formula & space group & case & method & result & experiment \\
\hline
tetragonal TeTl & I4/mcm & - & r2SCAN meta-GGA & theoretical density 8.017 g/cm^3; mean distance to the closest neighbouring atom 3.096 Å; a 8.629 Å; lattice parameter c 7.387 Å; Te-site bond length averaged over the 2 nearest neighbours 2.910 Å & TeTl (tetragonal, I4/mcm): density = 8.42 g/cm³ \\
tetragonal InO & P4_12_12 & - & mTASK & calculated direct band gap 3.962 eV & - \\
orthorhombic HgSeTeZn & Pmn2_1 & uniaxial ε_[100] = +1%, ε⊥ = 0 & HSE06 hybrid DFT & calculated direct band gap 0.575 eV & - \\
triclinic CdMg2S4Zn & P1 & - & HSE06 hybrid DFT & energy relative to the ordered R3m structure -9.584 meV/atom & - \\